First-principles data

We ran PBE on O₂Ti (space group P3₁21) (remark: doubtful) and found that its hole conductivity effective mass (directional harmonic mean) is 1.724 m₀. Experiment gives O2Ti (anatase, I41/amd) a hole mass of 0.8 m_e (298 K).
When S₃SiZn (space group Cc) (-1.5% uniaxial strain along [001]) is calculated with PBE (remark: doubtful), the hole conductivity effective mass (directional harmonic mean) is 1.390 m₀.
When Ga₃InS₂Se₂ (space group P3m1) (+2.4% biaxial strain in the (10-10) plane) is calculated with PBE+D3(BJ), the hole conductivity effective mass (directional harmonic mean) is 0.293 m₀, the energy relative to the unstrained structure is 4.894 meV atom⁻¹ and the average in-plane stress (tensile positive) is 1.400 GPa.
We ran SCAN on a 2D form of ordered WS₀.₅Se₁.₅ and found that its hole conductivity effective mass (directional harmonic mean) is 0.393 m₀.
We ran PBE on O₄ScTa (space group P2₁) (remark: doubtful) and found that its hole conductivity effective mass (directional harmonic mean) is 3.106 m₀.
We ran PBEsol on GeO₈SiSn₂ (space group P3) and found that its hole conductivity effective mass (directional harmonic mean) is 3.252 m₀.
When gamma-CuI (space group F4̄3m) (-2.25% biaxial strain in the (111) plane) is calculated with LDA, the hole conductivity effective mass (directional harmonic mean) is 0.370 m₀. When unstrained CuI (F-43m) is measured, the hole mass is 1.4 m_e (from emission band temperature shift, exciton-electron collision emission).
We ran RPBE on CaO₆Sc₂Sn (space group R3̄) and found that its hole conductivity effective mass (directional harmonic mean) is 2.801 m₀.
We ran PBE on ordered Hf₀.₅Ti₀.₅O₂ (space group Pmn2₁) (at 4 GPa) and found that its hole conductivity effective mass (directional harmonic mean) is 2.026 m₀.
When PbSSeSn (space group Amm2) (-0.8% uniaxial strain along [100]) is calculated with vdW-DF-C09, the hole conductivity effective mass (directional harmonic mean) is 0.122 m₀, the energy relative to the unstrained structure is 0.277 meV atom⁻¹ and the applied uniaxial stress (σ > 0 for tension) is -0.426 GPa.
We ran optB88-vdW on SnGeSeTe (space group Pmn21) and found that its hole conductivity effective mass (directional harmonic mean) is 0.285 m₀, its G_Hill is 11.21 GPa, its polycrystalline Young's modulus (Hill) is 28.94 GPa and its νH is 0.291.
We ran PBE on InGa2AlO6 (space group Cm) and found that its hole conductivity effective mass (directional harmonic mean) is 3.222 m₀.
We ran PBEsol on ordered Mg₀.₅Zn₀.₅O (space group C2/m) (remark: doubtful: it relaxed to a cell whose proportions differ from the given one's by over 8%) and found that its hole conductivity effective mass (directional harmonic mean) is 1.063 m₀.
We ran r2SCAN on ordered Ge₀.₅Si₀.₅O₂ (space group F4̄3m) (remark: doubtful) and found that its hole conductivity effective mass (directional harmonic mean) is 1.729 m₀.
When GeO₆Zr₂ (space group Immm) is calculated with PBEsol (remark: doubtful), the hole conductivity effective mass (directional harmonic mean) is 1.062 m₀.
We ran r2SCAN on a 2D form of Br₂HfN₂Zr (+1.5% uniaxial strain in its plane, at right angles to a shortest lattice vector) and found that its hole conductivity effective mass (directional harmonic mean) is 1.635 m₀.